Calculated properties

- Sr4SnSe5 in I4, (130) surface, ending in Sr4SnSe5 over Sr4SnSe5: r2SCAN+rVV10 displacement of surface selenium atoms away from the middle of the slab 0.00 Å, displacement of surface strontium atoms away from the middle of the slab -0.06 Å, displacement of surface tin atoms away from the middle of the slab -0.18 Å
- Nb2S9 in P-1, interstitial H: r2SCAN+rVV10 with HSE06 band edges N_unpaired (q = +1) 0.00, N_unpaired (q = 0) 1, N_unpaired (q = -1) 0.00
- LaTaON2 in Fmmm, (110) surface, ending in ON over La2Ta2N2: r²SCAN computed surface bandgap Eg 0.99 eV
- α-Al2O3, Mg-Ge pair (Mg(Al)–Ge(Al)): HSE (remark: some electrons of Ge_Al–Mg_Al(-3) may be the host's own) binding energy Eb (energy released on pairing) for Ge(Al)′′ + Mg(Al)′ ⇌ (Ge(Al)-Mg(Al))′′′ -0.64 eV